| Formula | Symmetry | Theory | Remark | Result |
|---|---|---|---|---|
| bcc V(110)/cubic GaSb(110) Schottky contact | - | r2SCAN+rVV10 with HSE06 band edges | this method failed a lab check: a barrier's change between two metals on one substrate | n-type Schottky barrier height 0.262 eV; p-type Schottky barrier height 0.352 eV |
| Pm-3m CsCl(110) on P21/c Ca3WO6(10-1) | - | r2SCAN+rVV10 with HSE06 band edges | - | ΔEv (CsCl relative to Ca3WO6) -0.771 eV; ΔEc (CsCl relative to Ca3WO6) 1.20 eV |
| cubic SrS(100) with a tetragonal Nb3Si2(100) overlayer | - | r2SCAN+rVV10 | - | shortest interatomic distance across the interface 2.58 angstrom; interfacial dipole energy 1.43 eV |
| In0.125Ga0.875As0.4375Sb0.5625–AlAs heterointerface, strained to In0.25Al0.75As (001) | - | HSE06 + spin-orbit coupling | - | ΔEc (AlAs relative to In0.125Ga0.875As0.4375Sb0.5625) 0.0486 eV; ΔEv (In0.125Ga0.875As0.4375Sb0.5625 relative to AlAs) 1.15 eV; calculated band gap Eg of In0.125Ga0.875As0.4375Sb0.5625 0.628 eV; calculated band gap Eg of AlAs 1.82 eV |
| Hf5Si3 on Si(001) | - | r2SCAN with HSE06 band edges | - | n-type Schottky barrier height 0.266 eV; p-type Schottky barrier height 0.853 eV |
| ordered KBa0.5Ca0.5NbO4 | P-3m1, No. 164 | G0W0 with spin-orbit coupling | - | calculated band gap Eg 6.7 eV |
| NaSbO3–SrTiO3 heterointerface, strained to CaTiO3 (001) | - | a dielectric-dependent hybrid + spin-orbit coupling | this method failed a lab check: barrier for electrons | ΔEc (SrTiO3 relative to NaSbO3) 0.921 eV |
| HfMoC2 | P63/mmc | r2SCAN | - | V/N 11 Å3/atom |
| Pb0.5Ca0.5HfO3–NaSbO3 heterointerface, strained to TbScO3 (001) | - | a dielectric-dependent hybrid + spin-orbit coupling | - | ΔEv (Pb0.5Ca0.5HfO3 relative to NaSbO3) 1.74 eV; calculated band gap Eg of Pb0.5Ca0.5HfO3 4.26 eV; calculated band gap Eg of NaSbO3 2.97 eV |
| cubic SrO(100) on cubic HfO2(111) | - | r2SCAN+rVV10 with HSE06 band edges | - | ΔEv (SrO relative to HfO2) 2.72 eV; ΔEc (SrO relative to HfO2) 2.06 eV |
| C5GaHf4Mo2 | P6_3/mmc, No. 194 | r2SCAN | - | modulus of elasticity in shear 167 GPa; Young's modulus of elasticity 405 GPa |
| BeGa4GeP8SnZn (001) surface | P-42_1m, No. 113 | r2SCAN | may be polar | γ_surf 1.1 J/m2 |
| Ti8Ga4N | P63/mmc | r2SCAN | - | V/N 16 Å3/atom |
| rock-salt LiF(100) on tetragonal Sr4As2O(101) | - | r2SCAN+rVV10 with HSE06 band edges | - | ΔEv (LiF relative to Sr4As2O) -6.44 eV; ΔEc (LiF relative to Sr4As2O) 3.67 eV |
| fcc Pt(100)/trigonal La2O3(01-11) Schottky contact, lattice match 4 | - | r2SCAN+rVV10 with HSE06 band edges | this method failed a lab check: a barrier's change between two metals on one substrate | n-type Schottky barrier height 3.21 eV; p-type Schottky barrier height 2.07 eV |
| GaSb/In0.0625Al0.9375As on InAs0.025P0.975(110) | - | HSE06 + spin-orbit coupling | - | ΔEc (In0.0625Al0.9375As relative to GaSb) 0.0808 eV; ΔEv (GaSb relative to In0.0625Al0.9375As) 1.31 eV; calculated band gap Eg of GaSb 0.397 eV; calculated band gap Eg of In0.0625Al0.9375As 1.79 eV |